Simulation summary

According to PBEsol, Al on Ta's site in a stack of amorphous Ta₂O₅ between TiN(001) electrodes with 5.2 more O per nm² (2.8 Å from the outermost atomic plane of the electrode at interface 1, coordinated by 1 N and 6 O, 8.6×10¹³ cm⁻²) (remark: one site in one model) has a Bader electrons gained by the electrode from the defect of -0.64 and an aluminum Bader charge of 2.54 e.
At the r2SCAN level, O_i in a supercell of m-HfO₂(001) between Ti₃AlC(001) electrode slabs (in monoclinic HfO₂, 4.7 Å from the outermost electrode plane at interface 1, 7.5×10¹³ cm⁻²) (remark: one site in one model; the defect moves or rebonds away from this site) shows a Bader electrons gained by the electrode from the defect of -0.86, an oxygen Bader charge of -1.37 e and a minimum bond length at the O atom (O–Hf bond) of 2.070 Å.
According to PBEsol, B interstitial in an electrode/dielectric/electrode stack of amorphous HfO₂ between TiN(001) (at interface 1, 1.3 Å away from the last atomic plane of the electrode, 8.6×10¹³ cm⁻²) (remark: one site in one model) has a Bader electrons gained by the electrode from the defect of 0.71 and a boron Bader charge of 1.01 e.
According to HSE06, N-for-O substitution in a monoclinic HfO₂(010) stack with Mo(110) electrodes on both sides (in m-HfO₂, 4.4 Å from the outermost atomic plane of the electrode at interface 1, coordinated by 3 Hf, 9.4×10¹³ cm⁻²) (remark: one site in one model) has a Bader electrons gained by the electrode from the defect of -0.27, a minimum bond length at the N atom (N–Hf bond) of 1.970 Å and a nitrogen Bader charge of -1.68 e.